At the r²SCAN level, WAs2 in C2/m shows a magnetic moment per atom of 0.00 Bohr magnetons per atom. According to PBE0, NaSrHf7O16 in P1, no. 1 has a formation energy of -3.37 eV per atom. According to r²SCAN, Zr2Tc(001) surface in Cmcm, no. 63 (remark: on (001), next to Zr) has an E_ads(dissociated H2, adjacent fragments, r2SCAN) of -2.12 eV. At the HSE level, Ga2Se3 in R-3m shows a calculated smallest direct gap of 0.53 eV. Experimentally, Ga2Se3 (α, sphalerite, F-43m) has a smallest direct gap of 2.1 eV. According to r²SCAN+U, scaled to measurement, K3Ca2SbO6 in C2/m, no. 12 has a r²SCAN+U emission energy E_em of Mn²⁺ of 1.83 eV. According to r²SCAN, double perovskite La2ZnIrO6 has an average volume per atom of 12.6 Å3/atom. According to r²SCAN, Fe3Ni8 in P4/mmm, no. 123 has a shear elastic modulus of 105 GPa and an E-modulus of 271 GPa. At the r²SCAN+U with independent particles and HSE06's gap, where absorption reaches 1 per μm level, lanthanum magnesium titanate (La2MgTiO6) in P2_1/c, no. 14 (gap: HSE06, wavelength: 589, thickness: 500) shows a threshold energy hν for an absorption coefficient of 1 per micron of 5.08 eV. At the r²SCAN with spin-orbit coupling level, Sr7GeTa32O88 in P312, no. 149 shows a r2SCAN spin splitting at the valence band maximum of 1 meV, a r2SCAN spin splitting at the conduction band minimum of 129 meV, a coefficient of the k-linear term in the conduction-band-edge spin splitting calculated with r2SCAN of 0.46 eV Å, a relative weight of the Rashba component in the r2SCAN conduction-band-edge spin texture of 5 % and a fraction of the CBM spin texture along a single axis (r2SCAN) of 100 %. At the r²SCAN+rVV10 level, Rb2Hg3Br8 in Cm, no. 8 shows a shear elastic modulus of 4 GPa and an E-modulus of 12 GPa. At the r²SCAN level, CaSc4Rh5 in P4/mmm, no. 123 shows a bulk modulus K of 126 GPa. At the r²SCAN, against HSE06's band edges level, interstitial carbon (C_{i}) in indium phosphide (InP) shows a donor level below the CBM of 0.46 eV, an acceptor charge transition level referenced to the VBM of 0.89 eV and a deepest defect energy level (above the VBM or below the CBM, whichever is closer) of 0.46 eV.